Computed values

Q: What does evGW0@r²SCAN give for ordered Cs₀.₅Rb₀.₅HBr₂ [I422]?
A: The calculated smallest direct gap is 7.345 eV.

Q: What does hybrid DFT (HSE06) give for Al₃N₂P [P3m1]?
A: The energy of formation is -0.90 eV/atom.

In the lab, unstrained AlP (zincblende, F-43m) shows a static permittivity of 9.8.
Q: What does DFT-PBEsol give for AlP [P4₂/mnm] (+1.5% equibiaxial strain in (100))?
A: The static permittivity is 10.6.

Task: estimate the hybrid DFT (HSE06) result for ordered GaTe₀.₅Se₀.₅ [P4mm].
Answer: elastic Debye temperature 233.9 K